DFT results

We ran r²SCAN+rVV10 on the band of the antisymmetric deformation of CH3 bonded to C (3 modes per cell) at the reacting site before the step O-H* + (O)2Hf(NEtMe)2* → (O)3Hf(NEtMe)* + HNEtMe (earlier: Hf(NEtMe)4 binds at O-H and loses NEtMe as HNEtMe, then the grafted group loses NEtMe as HNEtMe to another O-H) on amorphous SiO2 with 4.1 OH per nm² (1.5 nm² cell) (remark: not checked against measurements; one small patch, and a learned potential made the glass) and found that its surface-normal component of the infrared intensity per cell is 1.8 km/mol.
When the band of the N-H stretch of NH bonded to two Si (one mode per cell) at the reacting site after the step N-H* + Hf(OMe)4 → N-Hf(OMe)3* + MeOH on β-Si3N4(0001) with 6.0 NH2 and 6.0 NH per nm² (1.5 nm² cell) is calculated with r²SCAN+rVV10 (remark: not checked against measurements; the product may have lower forms), the surface-normal component of the infrared intensity per cell is 2.5 km/mol.
When the band of the antisymmetric deformation of CH3 bonded to Si and W (mixed with the umbrella of CH3 bonded to N; the higher in wavenumber of 2 such; 2 modes per cell) at the reacting site after the step SiMe3(NMe2) → SiMe3* + NMe2* on uncovered (110) face of tungsten (simulation cell of 1.1 nm²) is calculated with r²SCAN+rVV10 (remark: not checked against measurements; the product may have lower forms), the surface-normal component of the infrared intensity per cell is 0.3 km/mol.
When the band of the C-H stretch of CH bonded to two C and Ru (4 modes per cell) at the reacting site before the step C5H5* + H* → CpH (earlier: CpH dissociates at a bond to H) on bare Ru(0001) (1.0 nm² cell) is calculated with r²SCAN+rVV10 (remark: not checked against measurements), the surface-normal component of the infrared intensity per cell is 0.2 km/mol.
We ran r²SCAN+rVV10 on the band of the skeletal bend at Hf bonded to five O (mixed with the Hf-O stretch of O bonded to C and two Hf; 2 modes per cell) at the reacting site after the step O-H* + Hf(OMe)4 → O-Hf(OMe)3* + MeOH on OH-covered monoclinic HfO$_2$($\bar{1}$11) (2.3 terminal OH nm⁻², 2.3 bridging OH nm⁻²) (simulation cell of 1.3 nm²) (remark: not checked against measurements; the product may have lower forms; less sure, as it couples to atoms that were held) and found that its surface-normal component of the infrared intensity per cell is 16 km/mol.
We ran PBEsol on the band of the Ge-O stretch of OH bonded to Ge (3 modes per cell) at the reacting site before the step O-H* + Hf(NEtMe)4 → O-Hf(NEtMe)3* + HNEtMe on dimerized Ge(100)-(2×1) slab with one Ge–OH and one Ge–H bond per dimer (all Ge–OH on the same side of the row) (simulation cell of 1.3 nm²) (remark: not checked against measurements) and found that its surface-normal component of the infrared intensity per cell is 71 km/mol.
We ran PBEsol on the band of the symmetric Si-Cl stretch of Cl bonded to Si (mixed with the motion of the slab's own bonds; Si-Si stretch of Si bonded to three Cl and Si; the lower in wavenumber of 2 such; one mode per cell) at the reacting site after the step SiHCl3(g) → SiCl3* + H* (at the two atoms of one dimer (bare Si and bare Si)) on clean, 2×1-reconstructed (001) face of silicon (simulation cell of 2.4 nm²) (remark: not checked against measurements; the product may have lower forms; less sure, as it couples to atoms that were held; rough, from few k-points) and found that its sum of the two in-plane components of the infrared intensity per cell is 12 km/mol.
We ran PBEsol on the band of the rock of CH3 bonded to N (the 4th highest in wavenumber of 4 such; 5 modes per cell) at the reacting site after the step Hf(NMe2)4 → Hf(NMe2)3* + NMe2* on uncovered (111) face of iridium (simulation cell of 1.0 nm²) (remark: not checked against measurements; the product may have lower forms) and found that its surface-normal component of the infrared intensity per cell is 1.6 km/mol.
We ran rev-vdW-DF2 on the band of the bend of CH bonded to two C and Ru (mixed with the C-C stretch of CH bonded to two C and Ru; the highest in wavenumber of 6 such; 2 modes per cell) at the reacting site after the step RuCp2 → Ru(C5H5)* + C5H5* on bare Rh(111) (1.0 nm² cell) (remark: not checked against measurements; the product may have lower forms) and found that its surface-normal component of the infrared intensity per cell is 0.0 km/mol.
When the band of the bend of OH bonded to Ga and In (one mode per cell) at the reacting site before the step O-H* + O-Si(SiCl3)Cl2* → (O)2Si(SiCl3)Cl* + HCl (earlier: Si2Cl6 binds at O-H and loses Cl as HCl; SiCl3 = trichlorosilyl) on amorphous InGaZnO$_4$ surface model (OH coverage = 6.9 nm⁻²) (simulation cell of 1.2 nm²) is calculated with r²SCAN+rVV10 (remark: not checked against measurements; one small patch, and a learned potential made the glass), the surface-normal component of the infrared intensity per cell is 1.3 km/mol.
We ran PBEsol on the band of the C-C stretch of CH bonded to two C and Ru (mixed with the bend of CH bonded to two C and Ru; the higher in wavenumber of 2 such; 2 modes per cell) at the reacting site after the step RuCp2 → Ru(C5H5)* + C5H5* on uncovered (110) face of molybdenum (simulation cell of 1.1 nm²) (remark: not checked against measurements; the product may have lower forms) and found that its surface-normal component of the infrared intensity per cell is 0.2 km/mol.